r²SCAN on r²SCAN+rVV10 geometries gives a freestanding ZrO₂ membrane with (112) faces and 8 cation layers, derived from the tetragonal P42/nmc polymorph (indexed on a 3.6 × 3.6 × 5.2 Å cell, with 5 H2O taken up on each face per 37 Å² cell) (remark: not checked against measurements; it may have no barrier to the lower form; only metastable) a relative energy ΔE taking the bulk m-phase (P21/c) and isolated H₂O at 0 K as zero of -145.7 meV per cation.
LDA on r²SCAN+rVV10 geometries predicts that a polar o-phase (Pca21) HfO₂ (110) film with 8 layers of metal ions and vacuum on both sides (polar axis c, with 4 H2O taken up on each face per 36 Å² cell) (remark: not checked against measurements) has a relative energy ΔE taking the bulk m-phase (P21/c) and isolated H₂O at 0 K as zero of -291.9 meV per cation and a parent-crystal ΔE vs. bulk monoclinic (P21/c) of 48.6 meV per cation.
LDA on r²SCAN+rVV10 geometries predicts that a freestanding (011)-oriented monoclinic Hf₀.₅Zr₀.₅O₂ (P21/c) thin film with a thickness of 8 cation layers (Hf and Zr in alternate planes, with 2 H2O taken up on each face per 38 Å² cell) (remark: not checked against measurements) has a relative energy ΔE taking the bulk m-phase (P21/c) and isolated H₂O at 0 K as zero of 22.5 meV per cation.